{"compound": "Ta₂Ga₃Al₄", "space_group": "No. 12", "method": "r2SCAN", "calculated band gap [eV]": 0.00}
{"compound": "Sr2ZnTaO6", "space_group": "C2/m", "method": "HSE06", "calculated band gap [eV]": 0.00}
{"compound": "C₁₃H₁₃N₃O", "space_group": "No. 7", "method": "r²SCAN+rVV10", "calculated band gap [eV]": 3.13}
{"compound": "InSiSe₃", "space_group": "No. 12", "method": "HSE06", "calculated band gap [eV]": 1.26}